Computed values

Compound & Symmetry & Theory & Remark & Result \\
\hline
NH4KI2 & I41/amd & r2SCAN shifted to the HSE06 gap with spin–orbit coupling & - & static refractive index n(0) 1.71; optical dielectric constant 2.93; n at 589 nm 1.75; optical anisotropy Δn in the long-wavelength limit 0.012; optical birefringence at 589 nm 0.012; Abbe's number 25 \\
YScMg6 & P4/mmm & r2SCAN & - & elastic shear modulus 30.8 GPa; elastic modulus 75.0 GPa; Poisson's ratio (μ) 0.22; ρ 2.47 g/cm^3; incompressibility K 44.1 GPa; elastic anisotropy (universal index) 2.0 \\
YPdPtAl & P63mc & r2SCAN & metallic, and in good metals electrons carry most of the heat & Pugh's ratio B/G 2.80; longitudinal elastic wave velocity (vl) 4.45 km s⁻¹; transverse elastic wave velocity vt 2.19 km s⁻¹; average speed of sound 2.46 km s⁻¹; Debye temperature (ΘD) 276 K; κL,min 0.70 W/(m K) \\
BaSr7Nb8O24 & Pm-3m & r2SCAN & - & avg. Bader charge (Ba) 1.55 e; avg. Bader charge (Sr) 1.63 e; avg. Bader charge (Nb) 2.48 e; avg. Bader charge (O) -1.37 e \\
MgPd3B & Cc & r2SCAN & - & average atomic basin volume of magnesium from Bader analysis 5.7 Å³; average atomic basin volume of palladium from Bader analysis 18.9 Å³; average atomic basin volume of boron from Bader analysis 7.1 Å³ \\
Cs2SnO2 & P2_12_12_1, No. 19 & r2SCAN+rVV10 & - & E_f -1.6 eV per atom \\
Sr3Bi2V3O14 & P-1, No. 2 & r2SCAN & - & bulk modulus K 63 GPa \\
Sr6Zn5In & Cmmm & r2SCAN & - & average atomic basin volume of strontium from Bader analysis 22.1 Å³; average atomic basin volume of zinc from Bader analysis 36.9 Å³; average atomic basin volume of indium from Bader analysis 44.4 Å³ \\
Mg2RhPd & P4/mmm & r2SCAN & - & electric field gradient (EFG) Vzz at palladium nuclei 3.38 ×10²¹ V/m²; (Vxx − Vyy)/Vzz at the Pd site 0.00; magnitude of the Pd quadrupole coupling constant 53.9 MHz; highest zero-field quadrupole resonance frequency of the Pd nuclei 16.2 MHz \\
Ti2VO6 & P4_2/mnm, No. 136 & HSE06 & - & maximum absolute local magnetic moment on V (atomic-sphere integration) 0.81 Bohr magnetons \\
C17H17ClO4 & P-1 & r2SCAN+rVV10 & - & electron effective mass m* 3.80 m₀ \\
Sr2LaPaO6 & P2_1/c, No. 14 & r2SCAN & - & magnitude of the La quadrupole coupling constant 35.8 MHz; highest zero-field quadrupole resonance frequency of the La nuclei 7.49 MHz; electric field gradient (EFG) Vzz at protactinium nuclei 15.7 ×10²¹ V/m²; (Vxx − Vyy)/Vzz at the Pa site 0.45 \\